When orthorhombic Al₃LiN₆Si₂ (Pmc2₁) is calculated with HSE06, the enthalpy of formation is -1.33 eV/atom.